compound & symmetry & functional & formation enthalpy [eV per atom] & observed \\
\hline
LaTaON2 & C2 & r2SCAN & -2.23 & - \\
KOH & P21/c & r2SCAN & -1.44 & KOH (P21/m): formation enthalpy = -425.85 kJ/mol (298 K) \\
Ra$_{2}$AuSb & Fm-3m & r2SCAN & -1.00 & - \\
Au$_{2}$Ga$_{2}$Te & I4/mmm & PBEsol & -0.09 & - \\
NaTl$_{2}$ScBr$_{6}$ & Fm-3m & r2SCAN & -1.52 & - \\
Ta2HSe4 & R3m & r2SCAN & -0.89 & - \\
Li$_{2}$PdTe & P6$_{3}$/mmc & r2SCAN+rVV10 & -0.73 & - \\
Na2CdSiO4 & I-42m & r2SCAN & -2.19 & - \\